crystal, space group, theory, result
Cs3(B12H12)Cl, R-3m, DFT-r2SCAN, electron polaron coupling constant α 3.37; e⁻ polaron binding energy 58 meV; electron polaron effective mass 0.89 m₀; average LO phonon energy 16 meV
γ-GaSe, R3m, r2SCAN+rVV10 and r2SCAN, electron polaron coupling constant α 0.258; e⁻ polaron binding energy 7.9 meV; electron polaron effective mass 0.15 m₀; hole Fröhlich coupling constant 0.530; hole polaron binding energy 16 meV; polaron effective mass mp* (holes) 0.38 m₀
Ca2Mg5Si8O22F2, C2/m, DFT-r2SCAN, electron polaron coupling constant α 2.21; e⁻ polaron binding energy 176 meV; electron polaron effective mass 0.74 m₀; hole Fröhlich coupling constant 7.44; average LO phonon energy 77 meV
alpha-potassium hydrogen fluoride, #140, DFT-r2SCAN, electron polaron coupling constant α 4.43; e⁻ polaron binding energy 319 meV; electron polaron effective mass 1.7 m₀; hole Fröhlich coupling constant 15.0; average LO phonon energy 67 meV